Computed values

Crystal & Space group & System & Method & Remark & Result \\
\hline
iridium (Ir) & Fm-3m & free-standing (110) nanofilm (thickness 3 nm), 22 monolayers & PBEsol on rescaled r2SCAN geometries & - & N(E$_F$) 0.987 states/(eV atom) \\
gas-phase reaction CH3C(O)OH + cyclo[NHSiH2NHSiH2] → CH3C(O)OSiH2NHSiH2NH2 & - & second reactant: a molecular model of a silazane ring of two Si; surface modeled: silicon nitride & PW6B95-D3(BJ)//ωB97X-D3(BJ) & not checked against measurements; a structure keeps a stray imaginary mode & H(products) − H(reactants) at 298 K -132.4 kJ mol⁻¹ \\
gas-phase reaction Co(CO)2(NO)(PEt3) → Co(CO)(NO)(PEt3) + CO & - & - & r2SCAN-D4//PBE0-D3(BJ) & this method missed its lab check; the functionals disagree widely; the program warned about an electronic state & bond strength as the dissociation enthalpy at T = 298 K 214.7 kJ mol⁻¹ \\
monoclinic HfO$_2$(001) surface, aminated to give 3.8 bridging NH$_2$ and 3.8 bridging OH per nm², onto which 3.8 HF per nm² have been adsorbed & - & 1.05 nm² supercell & r2SCAN+rVV10 & a rebuilt layer, which a real surface needn't reach; from a provisional projection; the starting surface has a lower form & arithmetic mean of the F-Hf ICOHP over added F atoms bonded to 2 Hf -3.47 eV; ICOBI-derived mean bond order of F–Hf bonds formed by added F having 2 Hf in the first coordination shell 0.35 \\
α-quartz silica & P3$_2$21 & Ge–Ge defect pair (Ge$_{Si}$–Ge$_{Si}$), charge -1, spin 1/2, about C1 symmetry, nucleus: O with 1 Si at 1.60 Å and 1 Ge at 1.75 Å, 3.31 Å from the atom with the most spin & r2SCAN on HSE06 geometries & this charge is never the stable one & ¹⁷O NQCC -6.37 MHz; atomic spin population (Voronoi partitioning) 0.034 electrons \\
Bi single atom + V_S(top) in free-standing GaS monolayer & - & as adsorbed, incident from above, supercell with 63 atoms in the sheet & HSE06+rVV10 on r2SCAN+rVV10 geometries & - & ε$_{HOMO}$ relative to E$_{vac}$ on the atom's side -6.19 eV; lowest unoccupied level relative to vacuum on the atom side -5.21 eV \\
wurtzite ZnO & P63mc & Cu on Zn's site next to F on O's site, charge +1, spin 1/2, about Cs symmetry, nucleus: F with 3 Zn at 2.10 to 2.12 Å, part of the defect, 2.48 Å from the atom with the most spin & HSE06 & - & atomic spin population (Voronoi partitioning) -0.002 electrons \\
rutile TiO2 with 1 Ga for Ti and 1 V for Ti in 8 formula units & - & lowest arrangement found, stress-free, space group P1, the ideal rutile cell's axes a ≤ b & LDA & not checked against measurements; the cell is polar, so this may be a frozen ferroelectric's response; undoped rutile TiO2 comes out much too soft; includes local shifts around the defects & polarization P from ionic displacements and formal charges 13.4 μC cm⁻² \\
an isolated pair of neutral S and Lu atoms & - & lowest electronic state found, relative to the separate atoms & scalar-relativistic MP2 & not checked against measurements & interaction energy ΔE$_{int}$ at 0.45 Å 2202.5 eV; interaction energy ΔE$_{int}$ at 0.5 Å 1580.4 eV; interaction energy ΔE$_{int}$ at 0.6 Å 856.4 eV; interaction energy ΔE$_{int}$ at 0.7 Å 500.3 eV; interaction energy ΔE$_{int}$ at 0.8 Å 308.3 eV; interaction energy ΔE$_{int}$ at 0.9 Å 192.4 eV \\
N migration toward the Al/Ir-terminated (110) face of IrAl from just beneath it & - & 2.0 N atoms/nm², from the lowest-energy site at a depth of 2.15–4.3 Å to the lowest-energy site within 2.15 Å below the surface & rev-vdW-DF2 & not checked against measurements; a whole plane shifted sideways, so it may depend on the slab's size & energy barrier for the entire pathway, neglecting zero-point vibrational energy 0.32 eV; ZPE correction to the activation energy -0.03 eV; ν$_0$(300 °C) 8.4e+12 s⁻¹ \\
SiN(CH$_3$)$_2$* + H* → HN(CH$_3$)$_2$* + Si* on an Si-terminated tetragonal-phase MoSi$_2$(112) slab & - & - & r2SCAN+rVV10//rev-vdW-DF2 & the same calculation in rev-vdW-DF2 missed its lab check; the saddle is only one stage's, and another may be higher; DFT didn't follow the whole path & activation energy relative to the separately adsorbed reactants 1.07 eV \\
wurtzite GaN alloyed with Sc at 41.7% of the cation sites & - & no applied stress, one SQS realization with cell contents Ga$_{28}$Sc$_{20}$N$_{48}$ & r2SCAN & not checked against measurements & static relative permittivity ε$_r$ normal to c at constant strain 10.94; c-axis static dielectric constant, strain-clamped 13.78 \\
the gas-phase dissociative electron attachment e⁻ + Si(vinyl)F → SiF⁻ + C2H3 & - & - & CCSD(T)//ωB97X-D3(BJ) & not checked against measurements & thermodynamic energy threshold E$_{thr}$ at 0 K 2.83 eV \\
a proton bound to O at the 180° domain wall on (100) in polar orthorhombic (Pca21) ZrO2 & - & with the tetragonal pattern kept and the polar layers in register, charge +1, defect at (0.25, 0.75, 0.25) of the non-polar parent's cell, 3-fold O site, one defect per 51 Å² of wall, wall moving with oxygen staying in its cation tetrahedron & r2SCAN on r2SCAN+rVV10 geometries & not checked against measurements; depends on the cell's width & clean-wall barrier for an equal wall area 0.182 eV \\
amorphous In-Ga-Zn-O (In:Ga:Zn = 1:3:6) & - & Zn atom (neighbours O at 1.85, 1.86 and 1.98 Å; nearest metal Zn at 2.73 Å; 2.29 Å from the defect) at an O vacancy (charge +1; the missing O was bonded to 1 Ga and 2 Zn; nearest metals Zn at 1.7 Å, Ga at 1.7 Å, Zn at 2.3 Å, Zn at 2.6 Å and Ga at 3.3 Å) & r2SCAN & not checked against measurements; a learned potential made the glass; the isotropic part lacks core polarization; this form is never the stable one in HSE06 & isotropic part of the ⁶⁷Zn hyperfine interaction -7.4 MHz; smallest-magnitude principal value of the ⁶⁷Zn hyperfine tensor -6.5 MHz; ⁶⁷Zn hyperfine tensor eigenvalue of second-largest magnitude -6.9 MHz; principal value of A(⁶⁷Zn) with the largest magnitude -8.7 MHz \\
Al2O3 on Al0.25Ga0.75N(0001) & - & O atom (bonded to 3 Al at 1.86 to 1.91 Å; 2.4 Å from the defect's centre; 1.3 Å into the amorphous Al2O3 from the interface at the N face (000-1) of Al0.25Ga0.75N) at an O vacancy (charge +2; 3.2 Å into the amorphous Al2O3 from the interface at the N face (000-1) of Al0.25Ga0.75N) in a stack & r2SCAN ΔSCF on HSE06 geometries & atoms' shifts narrowly missed their lab check; one small model of the interface; the glass has partly ordered; includes a wider rearrangement of the stack; atoms move off their sites; not converged with the cell's size & ΔE$_B$(O 1s) referenced to the average line position inside the a-Al$_2$O$_3$ layer without the defect 1.01 eV \\
HN(CH$_3$)$_2$/HfN(100) with mixed Hf/N termination & - & - & detailed balance with unit sticking on optB88-vdW//rev-vdW-DF2 & the same calculation in rev-vdW-DF2 missed its lab check on binding energies; the program warned about an electronic state & log10 k$_{des}$ (s⁻¹) at 200 °C 3.8; log10 k$_{des}$ (s⁻¹) at 300 °C 6.0; log10 k$_{des}$ (s⁻¹) at 400 °C 7.6 \\
amorphous Al$_2$O$_3$ surface bearing 7.2 OH groups per nm² & - & reaction O-H* + Ru(EtCp)2 → O-Ru(EtCp)* + EtCpH (Ru(EtCp)2 = bis(ethylcyclopentadienyl)ruthenium) at a full inhibitor layer of acetic acid (bound by AcOH + OH* → C2H3O2* + H2O; 5.4 per nm²), less one molecule per cell,, surface cell area 1.11 nm² & HSE06-D3(BJ)//r2SCAN+rVV10 & not checked against measurements; one patch of a glass that a learned potential made; the reference layer relaxed to a lower form; the slab has a lower form & energy change of reaction from isolated reactants to adsorbed products 1.29 eV; E(separated products) − E(separated reactants) 1.85 eV \\
amorphous In-Ga-Zn-O (In:Ga:Zn = 1:2:1) & - & O atom (neighbours Ga at 1.93 Å (which has 4 O), Ga at 1.96 Å (3 O), Zn at 2.20 Å (5 O), In at 2.29 Å (6 O); 2.67 Å from the defect) at an O vacancy (charge +1; the missing O was bonded to 1 In, 1 Ga and 1 Zn; nearest metals Ga at 1.9 Å, Zn at 2.0 Å, In at 2.9 Å, Ga at 3.1 Å and Ga at 3.2 Å) & LAK on r2SCAN geometries & not checked against measurements; a learned potential made the glass; this form is never the stable one in HSE06 & isotropic component of the ¹⁷O hyperfine tensor -53.2 MHz; ¹⁷O hyperfine tensor eigenvalue closest to zero -40.7 MHz; ¹⁷O hyperfine principal value (intermediate in magnitude) -40.9 MHz; principal value of A(¹⁷O) with the largest magnitude -78.1 MHz \\
NH$_2$* + O* → NH* + OH* on the Si-terminated C49-TiSi$_2$(021) surface (lattice parameters a < c < b) & - & - & optB88-vdW//rev-vdW-DF2 & the same calculation in rev-vdW-DF2 missed its lab check & activation energy relative to the separately adsorbed reactants 0.87 eV \\
diamond-cubic germanium & - & Mg at a substitutional site, charge-state-specific ground-state geometry & DD-r2SCAN & - & minimum principal component of the elastic dipole tensor, charge state -1, Fermi level at the valence band maximum (positive for expansion) 0.5 eV; median eigenvalue of P$_{ij}$ for q = -1 and E$_F$ = E$_v$ (positive = lattice expansion) 7.4 eV; elastic dipole tensor, max. principal value (q = -1, E$_F$ at VBM, > 0 for expansion) 7.4 eV \\
gaseous C2F5CN & - & name: pentafluoropropionitrile & r2SCAN-D4//ωB97X-D3(BJ) & not checked against measurements & adiabatic electron affinity (anion strongly elongated) 0.77 eV; anion VDE (highly stretched anion) 3.01 eV \\
(001)-(2×1) surface of Si, clean away from the reaction site & - & reaction Cl* + H* → HCl(g) (recombinative desorption) at facing atoms of two dimer rows (Ge-Cl and Ge-H), 2.36 nm² supercell & r2SCAN+rVV10 & this method missed its lab check on barriers; a state with two lone dangling bonds may have a lower, spin-polarized form & E$_a$ 1.50 eV; reverse activation barrier measured from the adsorbed final state 0.09 eV; maximum uphill energy along the full pathway through desorption, from any state to any later one 1.81 eV \\
amorphous In-Ga-Zn-O (In:Ga:Zn = 1:1:4) & - & Zn atom (bonded to 3 O; to 4 O without the defect; 2.28 Å from the defect) at an O vacancy holding one H (charge +1; as H on metal; the missing O was bonded to 1 Ga and 2 Zn; nearest metals Zn at 1.9 Å, Ga at 1.9 Å, Zn at 2.3 Å, Zn at 3.5 Å and In at 3.6 Å) & LAK on r2SCAN geometries & such values missed their lab check; a learned potential made the glass & zinc-67 quadrupolar coupling C_Q 47.3 MHz \\